amorphous In-Ga oxide (In:Ga = 1:5), Ga atom (neighbours O at 1.84, 1.84, 1.85 and 1.87 Å; nearest metal Ga at 3.06 Å; 4.77 Å from the defect) at an O vacancy with one H 3.1 Å away (charge 0; as a hydroxyl; the missing O was bonded to 1 In and 2 Ga; the metals nearest to the vacant site are Ga at 1.5 Å, Ga at 1.5 Å, Ga at 3.0 Å, In at 3.0 Å and In at 3.4 Å) by LAK on r²SCAN geometries (remark: a learned potential made the glass; this form is never the stable one in HSE06) -> spin-up minus spin-down s-electron count in the atomic PAW sphere 0.007 electrons, np↑ − np↓ within the atomic PAW sphere 0.003 electrons, local d spin magnetization in the PAW sphere 0.001 electrons
thermal ALD of NiAl on Al-terminated NiAl(100) from Ni(iPr-dad)2, then Al(CH3)3, then H2, doses: 10 Pa for 2 s then 100 Pa for 10 s then 100 Pa for 10 s, with 5 s purges, iPr-dad: 1,4-diisopropyl-1,4-diazabutadiene by a mean-field microkinetic model on RPBE//rev-vdW-DF2 (worse than guessing on published processes) (remark: this model missed its lab check; the model has no sink for the precursor's carbon, so any that stays limits growth; no growth of NiAl, with solid C favoured; that may be false, as this functional puts deposition too far uphill; the co-reactant alone keeps depositing its own metal) -> net per-cycle Al growth at 300 °C 0.00 atoms/nm², net per-cycle Ni growth at 300 °C 0.00 atoms/nm²
monolayer WS2 with an adsorbed W_3 cluster, lowest form found, unreacted with the surface by DFT-PBEsol (remark: the same calculation in r2SCAN+rVV10 missed its lab check; the intact adatom is only metastable; rests on an intact structure that is metastable against reacting with the surface; the flat form isn't level) -> energy released per atom when isolated adatoms aggregate into the cluster (positive if exothermic) 2.78 eV
gas-phase dissociative electron attachment e⁻ + Ru(NMe2)2 → Ru(NMe2)⁻ + NMe2 by CCSD(T)//ωB97X-D3(BJ) (remark: not checked against measurements) -> thermodynamic threshold (T = 0 K) 2.29 eV
slab of Ge(111) whose top-layer atoms are each capped with one H, etch step (*Ge)SiHF2 → *GeF + SiHF(g) (SiHF leaving), 1.25 nm² cell by HSE06-D3(BJ)//r²SCAN+rVV10 (remark: r2SCAN+rVV10 missed its lab check on desorption) -> reaction energy to separated products 3.69 eV
Ag migration along a Σ3 [1-10](111) symmetric tilt boundary of bcc-Mo by DFT-PBEsol (remark: the same calculation in r2SCAN missed its lab check) -> energy difference between substitutional Ag and the most stable state of Ag there 0.00 eV, excess energy of the Ag_Mo–V_Mo defect complex over the most favorable Ag state there 0.90 eV, relative energy of the Ag interstitial or interstitialcy, referenced to the most stable Ag state there 1.07 eV
reaction Co(iPr-amd)2(g) + 2 SiH3CH3(g) → CoSi2(s) + 2 CH3CH(CH3)NCCH2(g) + 2 CH3CN(g) + 2 C2H4(g) + 7 H2(g), iPr-amd: N,N'-diisopropylacetamidinate by optB88-vdW//rev-vdW-DF2 (remark: this method missed its lab check, putting depositions too far uphill) -> ZPE-uncorrected reaction energy (electronic energies only) 6.55 eV, Gibbs reaction energy at 200 °C, all gases at 1 bar each -1.59 eV, Gibbs reaction energy at 300 °C, all gases at 1 bar each -3.01 eV, Gibbs reaction energy at 400 °C, all gases at 1 bar each -4.43 eV
amorphous mixed oxide of indium, gallium and zinc in the atomic proportions 2:1:1, O atom (neighbours Zn at 1.99 Å (which has 4 O), Zn at 2.04 Å (4 O), In at 2.11 Å (4 O), In at 2.23 Å (6 O)), defect-free, quenched sample 8, 1 eV broadening, energy scale calibrated to ZnO's measured peak by LAK with a full core hole on r²SCAN geometries (remark: not checked against measurements; a learned potential made the glass) -> O K-edge XAS cross section at the maximum of the sole peak 1.38 Mb
α-cristobalite SiO2(101) with a single-silanol density of 4.9 nm⁻², reaction O-SiH2(SiH3)* + NH3 → O-SiH2(NH2)* + SiH4 (co-reactant's ligand exchange; following O-H* + Si3H8 → O-SiH2(SiH3)* + SiH4; the grafted Si is bonded to one O of the surface), 1.63 nm² cell by HSE06-D3(BJ)//r²SCAN+rVV10 with a ωB97M-V cluster correction (remark: r2SCAN+rVV10 missed its lab check on barriers; a higher saddle may lie on the way) -> forward barrier from the adsorbed state 1.64 eV, ΔE‡ relative to separated reactants 0.89 eV, activation barrier for the reverse reaction, starting from the adsorbed products 1.85 eV
Pd2Si (palladium silicide) [#189], vacancy-mediated hafnium diffusion, on Pd's site, paired with a vacancy of Pd, rich limits set by the pure elements or spontaneous vacancies, ignoring other compounds by DFT-r2SCAN (remark: this method missed its lab check; the whole cell distorts, so it may depend on the cell's size; diffusion in real samples may be far faster) -> Q with thermal equilibrium vacancies (Pd-rich limit) 2.80 eV, Q with thermal equilibrium vacancies (Si-rich limit) 1.76 eV
ordered Mg0.75Cd0.25Te [#215], Sn(Te), an ordered alloy, with the pure elements as reservoirs by r²SCAN+rVV10 with HSE06 band edges (remark: not checked against measurements) -> defect formation enthalpy with the Fermi energy at midgap 3.63 eV, favored charge state for the Fermi level at the gap center 0.00 e
antipolar orthorhombic (Pbca) ZrO2 with uncompensated vacancies on 3.12% of the O sites, clamped to the polar phase's (001) plane at -2% biaxial strain, in its own lowest orientation, Zr32O62 cell by DFT (LDA) (remark: not checked against measurements) -> min(apc, bpc, cpc) 4.917 Å, intermediate pseudocubic lattice parameter 5.108 Å, longest pseudocubic lattice parameter 5.209 Å
zinc-blende indium phosphide [#216], (H(i) + V(P)) complex, charge +1, spin 1/2, about Cs symmetry, nucleus: P with 4 In at 2.55 to 2.60 Å, 2.6 Å from the atom with the most spin by DFT-HSE06 (remark: this charge is never the stable one; the isotropic part lacks core polarization) -> ³¹P A-tensor principal component of least magnitude 82.6 MHz, middle principal phosphorus-31 HFC value by magnitude 84.7 MHz, ³¹P principal hyperfine coupling constant (largest in magnitude) 123 MHz
the aqueous oxidation of the Zn-S bond of Zn(OH)(H2O)2-SH (a cluster model of ZnS) by H2O2, 3 further explicit waters, etchant at 1 mol/L, multistep oxidation by ωB97M-V/C-PCM//B3LYP-D4 (remark: this method missed its lab check; the change with temperature is unreliable; probably too high, as this functional overestimates saddles with a long O-O bond; the metal has fewer neighbors than in many solids, so may react far more easily than its film; the metal may hold too few waters; ωB97M-V's barriers on metals are below measured ones) -> log10 of the reaction rate per bond in 1/s from the Eyring equation at 80 °C with 1 M etchant -6.8
Rh (rhodium) [#225], (111) cleavage with La replacing Rh atoms at the fracture plane, 4.0 La per nm² or 1 per 4 primitive cells of the plane, neutral cell, cut between atomic planes 2.19 Å apart, with La on the relaxed surface after cleaving by DFT-r2SCAN (remark: r2SCAN probably overstates the clean faces' magnetism) -> work function Φ (of the face with La) 2.49 eV
W2C (ditungsten carbide) [#162], vacancy-mediated cadmium diffusion, on W's site, paired with a vacancy of W by RPBE on r²SCAN geometries (remark: the same calculation in r2SCAN missed its lab check) -> activation energy of diffusion at a fixed vacancy concentration 2.86 eV
(111) face of bare gold, ordered monolayer of the phosphonic acid C6H6F9O3P (R-PO(OH)2 → RPO3H* + ½ H2, R = 1H,1H,2H,2H-perfluorohexyl) by r²SCAN+rVV10 on rev-vdW-DF2 geometries (remark: this kind of calculation missed its lab check; without the herringbone reconstruction) -> most stable coverage by energy per molecule (among 2.29, 2.75 and 3.43) 3.43 molecules/nm²
amorphous mixed oxide of indium, gallium and zinc in the atomic proportions 3:2:1, O atom (bonded to 1 In, 1 Ga and 1 Zn; 3.00 Å from the defect) at interstitial H (charge -1; as H on metal; nearest metals Ga at 1.6 Å, Zn at 1.8 Å, Ga at 2.9 Å, Ga at 3.2 Å and In at 3.4 Å) by HSE06 on r²SCAN geometries (remark: such values missed their lab check; a learned potential made the glass; usually not the lowest form at this charge) -> C_Q(¹⁷O) 5.67 MHz
Si2N2O (disilicon dinitride oxide) [#36], (O(N) + B(Si)) complex, in its lowest form at each charge by DD-r²SCAN (remark: not checked against measurements) -> relaxation volume ΔV_rel of the 0 charge state -6.5 Å^3, formation energy sensitivity to equibiaxial tensile strain in the (001) plane for the defect with charge 0, ∂E_form/∂ε 79 meV/%, ∂E_form/∂ε for [100] uniaxial loading with free lateral relaxation, tensile strain positive, charge 0 42 meV/%
diamond (carbon), (Mg(C) + As(C)) complex, charge 0, spin 1/2, about C3v symmetry, nucleus: C with 4 C at 1.52 to 1.55 Å, 2.79 Å from the atom with the most spin, mean of 3 alike by DFT-HSE06 -> smallest-magnitude principal value of the ¹³C hyperfine tensor 7.22 MHz, middle principal component of the carbon-13 HFC tensor (ordered by magnitude) 7.31 MHz, principal ¹³C hyperfine coupling constant of largest magnitude 12.6 MHz, core polarisation term of the ¹³C isotropic HFCC -1.60 MHz
m-zirconia, Cu(Zr), net spin 1 μB at charge 0 and 0 μB at charge -1 by DD-r²SCAN (remark: the spin is unsure; a lower electronic state was found; the host also self-traps holes; such barriers missed their lab check, and real ones can be far lower) -> non-radiative hole-capture barrier by Marcus theory, starting from charge state -1 0.00 eV
wurtzite aluminum nitride, (Sc(Al) + S(N)) complex, in its lowest form at each charge by DFT-HSE06 (remark: not checked against measurements) -> lowest of the three principal elastic dipole components, charge +1, Fermi level pinned to the VBM (positive = lattice dilation) 23.8 eV, middle of the three eigenvalues of the elastic dipole P, charge state q = +1, Fermi level pinned at the VBM, P > 0 for expansion 25.1 eV, maximum principal elastic dipole, charge +1, EF − E_VBM = 0 (positive for expansion) 25.1 eV
clean Si(001)-2×1, band of the Ge-H stretch of GeH2 bonded to Ge (the lower in wavenumber of 2 such; one mode per cell) at the reacting site after the step Ge2H6(g) → Ge2H5* + H* (at the two atoms of one dimer (bare Si and bare Ge)), 2.4 nm² cell by DFT-PBEsol (remark: the product may have lower forms) -> harmonic frequency 1946 cm-1
Ir [Fm-3m], Mn-N pair (Mn on Ir's site and interstitial N), 108-site supercell by PBEsol on rescaled r²SCAN geometries (remark: not checked against measurements; the functionals find different magnetic states; only an order of magnitude, with no vibrational entropy) -> base-10 logarithm of the mass-action constant for pair formation at 100 °C (dilute solution, concentrations per host atom) 10.9, base-10 logarithm of the mass-action constant for pair formation at 400 °C (dilute solution, concentrations per host atom) 6.3
NH2NH* on dmbd-precovered Ru(10-15) (1.2 dmbd/nm²), 1.69 nm² cell, dmbd: 2,3-dimethylbutadiene by optB88-vdW//rev-vdW-DF2 (remark: the same calculation in rev-vdW-DF2 missed its lab check on clean surfaces) -> formation energy referenced to gas-phase NH3 and H2 0.17 eV
TiO2 (titanium dioxide) [#136], rutile-type structure, in shear on (010) along [001], other stresses relaxed by DFT-PBEsol (remark: not checked against measurements; in r2SCAN an instability sets in before the peak) -> engineering shear strain γm corresponding to the stress maximum 33 %
Mo_Si defect 4.6 Å beneath the Si/Ti-terminated (131) surface of C54 TiSi2, axes a < b < c by RPBE on rescaled rev-vdW-DF2 geometries (remark: the same calculation in rev-vdW-DF2 missed its lab check on pure metals) -> substitution energy of Mo for Si relative to bulk Mo and bulk Si 1.64 eV
polar o-HfO2 co-doped on the cation sublattice with Al (6.25%) and Nb (6.25%), (001) film at 0% biaxial strain, one quasi-random Hf28Al2Nb2O64 cell, uniform polarization reversal with the polar and spacer layers swapping roles by r²SCAN+rVV10 -> transition-state cell volume normalised by the number of cation sites 33.07 Å^3, calculated VBM–CBM gap (at the transition state) 3.59 eV
a-Ga-Zn-O (cation ratio Ga:Zn = 1:5), mean spectrum of 8 random O atoms, defect-free, quenched sample 1, 1 eV broadening, energy scale calibrated to ZnO's measured peak by LAK with a full core hole on r²SCAN geometries (remark: such values missed their lab check; a learned potential made the glass) -> rising-edge energy at 0.25 Mb in the O K-edge absorption spectrum 532.34 eV, O K-edge absorption centroid position in the 528–548 eV window 538.57 eV, energy of the sole O K-edge XANES peak 535.5 eV
rhombohedral perovskite lanthanum aluminate, (H(i) + Mg(Al)) complex, charge 0, C1 symmetry, local vibrational mode: the highest of 4, mainly a stretch of O-H by DFT-r2SCAN (remark: may depend on the cell's size and k-points) -> fraction of the mode's kinetic energy localized on the defect's H atom 0.93, squared amplitude of the normalised mass-weighted eigenvector on one O atom at a distance of 0.99 Å from the defect H 0.07, vibration angle of the defect's H atom with respect to the c-axis 46 deg
4H-silicon carbide, (O(i) + Si(C)) complex, on the quasi-cubic site of C, net spin 1 μB at charge +3 and 0 μB at charge +2 by DFT-HSE06 (remark: one charge is never the lowest (negative U); such values missed their lab check) -> 0 K emission peak width (FWHM) for capture of a CBM electron by the +3 charge state 0.42 eV
5-atom tin nucleus on the clean GaAs(110) surface, unreacted with the surface by DFT-PBEsol (remark: the same calculation in r2SCAN+rVV10 missed its lab check; the flat form isn't level) -> flat-lying to heaped or upright conversion energy 0.18 eV